Calculated properties

Calculations on CdGa4As4S (space group R3m, no. 160) with derived from a search for surface states (r2SCAN+rVV10) (remark: may differ on a face or cut of like energy) yield a bulk bandgap retention at the surface with a semilocal functional of 95 %.